Formula & Symmetry & Case & Method & Remark & Principal ⁶⁷Zn hyperfine value (smallest in size) [MHz] & Principal ⁶⁷Zn hyperfine value (middle in size) [MHz] & Principal ⁶⁷Zn hyperfine value (largest in size) [MHz] \\
\hline
zincite (ZnO) & - & Li at the Zn position complexed with a missing Zn atom, charge -2, spin 1/2, about C1 symmetry, nucleus: Zn with 4 O at 1.94 to 1.99 Å, 3.48 Å from the atom with the most spin & hybrid DFT (HSE06) & the isotropic part lacks core polarization & -0.80 & -1.05 & -1.11 \\
InGaZnO₄ & P2/m & Ag at the Ga position, Ga and Zn ordered in rows, charge +1, spin 1/2, about Cs symmetry, nucleus: Zn with 4 O at 1.95 to 1.99 Å, 1.99 Å from the atom with the most spin, mean of 2 alike & hybrid DFT (HSE06) & the isotropic part lacks core polarization & -9.74 & -14.9 & -17.6 \\